[r²SCAN] In2MgSe2Te2 in C2, #5: formation energy from the elements = -0.77 eV atom⁻¹
[GGA-PBEsol] Ni5InAs in P4/mmm: volume per atom = 12.7 A^3/atom
[GGA-PBEsol] AlRhRu in Cmcm, #63: volume per atom = 13.7 A^3/atom
[r²SCAN] HfSc2SrO6 in R-3, #148 (remark: doubtful): me* = 1.54 m0